Computed values

Compound; System; Method; Remark; Result
elementary step *AlH₂(N(CH₃)₂) → *AlH₂ + *N(CH₃)₂ on the Al termination of RuAl(100); -; optB88-vdW//rev-vdW-DF2; this method puts whole depositions too far uphill; energy of reaction with all species adsorbed separately 0.71 eV
bare Mo(110) surface; "C atom (bonded to H, N and C, and to Mo of the surface; one of 2 alike) of intact adsorbed pyrrole, surface concentration Γ = 0.89 nm⁻²"; r2SCAN ΔSCF on r2SCAN+rVV10 geometries; not checked against measurements; "core-level C 1s binding-energy shift (relative to C bonded to H, N and C in gaseous pyrrole, after adding the adsorbate-free surface's work function) -1.38 eV; initial-state part of the C 1s shift (relative to C bonded to H, N and C in gaseous pyrrole, after adding the adsorbate-free surface's work function) 1.72 eV; final-state (screening) part of the C 1s shift (relative to C bonded to H, N and C in gaseous pyrrole, after adding the adsorbate-free surface's work function) -3.10 eV"